Calculated properties

With r2SCAN+rVV10, we obtain for MgPSe2S in C2/m a formation enthalpy of -0.79 eV per atom.
Calculations on monoclinic RbZnBr3 in P2_1, #4 with DFT-r2SCAN yield an optical dielectric constant calculated with r2SCAN of 2.62.
With r2SCAN+rVV10, we obtain for tetragonal CaCu2Si2 in I4/mmm, #139 a computed electronic band gap of 0.00 eV.
With DFT-r2SCAN, we obtain for orthorhombic Ho3Te2 in Pnma, #62 a bulk modulus of 69 GPa.
With DFT-r2SCAN, we obtain for GaNb4Se8 in F-43m a mass density of 6.17 g/cm³, an energy relative to competing phases of 10 meV atom⁻¹, an atomization energy per atom of 4.72 eV per atom and a DOS at E_F of 0.57 per eV per atom.
Calculations on tetragonal Nb5V2 in I4/mmm, #139 with DFT-r2SCAN yield an elastic shear modulus of 32 GPa and a Young modulus of 91 GPa.
Calculations on a dilute Zn solute in Ti2Ge3Si in Pmma with DFT-r2SCAN yield a solution energy of Zn of -0.49 eV, a Zn dissolution enthalpy under solute-saturated conditions of -0.49 eV and a ΔV per Zn atom of -0.5 Å³.
With DFT-r2SCAN, we obtain for rhombohedral RbPrO2 in R-3m, #166 a mass density of 5.56 g/cm³ and an energy relative to competing phases of -106 meV atom⁻¹.
With DFT-r2SCAN, we obtain for W2Mo in Fmmm a formation enthalpy of 0.00 eV per atom.
With r2SCAN+rVV10, we obtain for rhombohedral Cs2BaP2O6 in R-3m, #166 an elastic shear modulus of 20 GPa and a Young modulus of 54 GPa.
Calculations on a neutral Ba monovacancy (V_Ba) in rhombohedral Ba3(PO4)2 in R-3m, #166 with DFT-r2SCAN (remark: unsure) yield a vacancy-induced change in total magnetic moment of 0.00 Bohr magnetons.
With DFT-r2SCAN, we obtain for the CaF2-type CoSi2 (111) surface a non-dissociative NH3 adsorption energy with the r2SCAN functional of -0.77 eV.
With DFT (LDA), we obtain for hexagonal Hf5NiSn3 in P6_3/mcm, #193 (compare: mixture) a computed LDA band gap of 0.00 eV.
With DFT-r2SCAN, we obtain for CaPd2Ag in I4/mmm a formation enthalpy of -0.47 eV per atom.
Calculations on cubic LiMgIrAl in F-43m, #216 with RPA on RPBE's orbitals, for r2SCAN's lowest face yield an E_surf (RPA) of 1.17 J m-2.
With HSE06 with spin-orbit coupling where it matters, at 300 K, we obtain for orthorhombic BiGaO3 in Pcca, #54 a conduction-band DOS effective mass from HSE06 of 0.39 m_0.